Calculations on trigonal Ge11Si (space group P3m1) with PBEsol yield a calculated electronic gap between occupied and empty levels of 0.000 eV.
With PBE+D3(BJ), we obtain for a neutral Se-on-Mo antisite (site 1 of 3) in trigonal ordered W0.25Mo0.75S0.75Se1.25 (space group P3m1) (36-atom cell) a calculated electronic gap between occupied and empty levels of 0.000 eV.
Calculations on hexagonal ordered Sn0.25Ge0.75 (space group P-6m2) with MS2 yield a calculated electronic gap between occupied and empty levels of 0.000 eV.
Calculations on N replacing O (next to 2 Mg) in monoclinic ordered MgCd0.5Zn0.5SO (space group Pm) (12.5% N) with PBEsol yield a calculated electronic gap between occupied and empty levels of 0.090 eV.
Calculations on V substituting for Ti in TiSnS3Se (space group P3m1) (1 in 4) with PBE+D3(BJ) (remark: doubtful: the moment doesn't fit the electron count, so bands are partly filled on this k-mesh) yield a calculated electronic gap between occupied and empty levels of 0.000 eV.
With rVV10, we obtain for neutral Cu in an interstitial position in monoclinic TeSe (space group P2) (24-atom cell) a calculated electronic gap between occupied and empty levels of 0.000 eV.
Calculations on P substituting for Si (site 5 of 6) in Ge5Si3 (space group Cm) (16.7% P) with WC yield a calculated electronic gap between occupied and empty levels of 0.000 eV.
With HSE06, we obtain for Zn replacing Co in cobalt(II) aluminate spinel (1 in 4) a calculated electronic gap between occupied and empty levels of 4.996 eV, a total spin magnetic moment of the cell of 3 Bohr magnetons and a maximum atom-resolved spin moment of 2.685 Bohr magnetons.